DFT results

* TaVPt14 (P4/mmm), neutral Pt vacancy (site 1 of 5), 32-atom cell, from the pure elements: DFT-PBEsol defect formation enthalpy ΔHf 1.05 eV